First-principles data

| compound | symmetry | functional | result |
|---|---|---|---|
| Ca₃PbF₈ | Pm3̄m | DFT (PBEsol) | lowest Γ-point phonon frequency excluding acoustic modes (imaginary reported as negative) 102.3 1/cm; ⟨ε∞⟩ 2.610; directionally averaged long-wavelength refractive index 1.616; double refraction (ne − no) 0.000 |
| YTiAl₄ | F4̄3m | HISS | lowest Γ-point phonon frequency excluding acoustic modes (imaginary reported as negative) 161.5 1/cm |